Simulation summary

Compound & System & Functional & O Bader charge (one atom, 1.9 Å from the defect center) [e] & O Bader charge (one atom, 2.0 Å from the defect center) [e] & O Bader charge (one atom, 2.1 Å from the defect center) [e] & O Bader charge (one atom, 2.2 Å from the defect center) [e] & O Bader charge (one atom, 2.3 Å from the defect center) [e] & O Bader charge (one atom, 2.5 Å from the defect center) [e] \\
\hline
m-hafnium oxide & complex formed by lithium at an interstitial site and a hafnium vacancy, net charge -1 e & r2SCAN & -1.27 & -1.34 & -0.71 & -1.33 & -0.75 & -1.32 \\